crystal, space group, theory, remark, result
MgHgS2, P3m1, DFT (r2SCAN), signs depend on the cell's orientation, piezoelectric coefficient d15 18.9 pC/N; piezoelectric coefficient d22 -4.0 pC/N; piezoelectric coefficient d31 5.4 pC/N; piezoelectric coefficient d33 -10.2 pC/N
GaSnMoO6, P42nm, r2SCAN+U and HSE06, signs depend on the cell's orientation, piezoelectric coefficient d15 -2.3 pC/N; piezoelectric coefficient d31 -0.1 pC/N; piezoelectric coefficient d33 -0.3 pC/N
MnCrTiP3O12, "R3c, no. 161", r2SCAN+U and HSE06, signs depend on the cell's orientation, piezoelectric coefficient d15 -1.5 pC/N; piezoelectric coefficient d22 0.4 pC/N; piezoelectric coefficient d31 -0.1 pC/N; piezoelectric coefficient d33 -0.5 pC/N
YAs3O9, "Cc, no. 9", DFT (r2SCAN), signs depend on the cell's orientation, piezoelectric coefficient d31 -1.8 pC/N; piezoelectric coefficient d32 4.5 pC/N; piezoelectric coefficient d33 -3.7 pC/N; piezoelectric coefficient d35 -6.8 pC/N
BeHgTe2, "Cm, no. 8", r2SCAN+rVV10 and r2SCAN, signs depend on the cell's orientation, piezoelectric coefficient d31 -0.2 pC/N; piezoelectric coefficient d32 -2.1 pC/N; piezoelectric coefficient d33 1.6 pC/N; piezoelectric coefficient d35 -4.0 pC/N
ZnSiAsP, "I212121, no. 24", DFT (r2SCAN), signs depend on the cell's orientation, piezoelectric coefficient d14 0.6 pC/N; piezoelectric coefficient d25 0.5 pC/N; piezoelectric coefficient d36 1.8 pC/N
Zn5In2Te8, I-4m2, r2SCAN+rVV10 and r2SCAN, signs depend on the cell's orientation, piezoelectric coefficient d15 0.2 pC/N; piezoelectric coefficient d31 -0.3 pC/N
WHfScO6, "P42nm, no. 102", r2SCAN+U and HSE06, signs depend on the cell's orientation, piezoelectric coefficient d15 -1.5 pC/N; piezoelectric coefficient d31 -0.7 pC/N; piezoelectric coefficient d33 0.2 pC/N